Computed values

At the DFT (r2SCAN) level, the zirconium technetium oxide ZrTcO$_4$ (P2/c, No. 13) shows a shear modulus of 75 GPa and an elastic modulus of 201 GPa.
According to DFT (r2SCAN), the yttrium platinum boride YPtB (P2$_1$3, No. 198) has a computed band gap E$_g$ of 0.00 eV.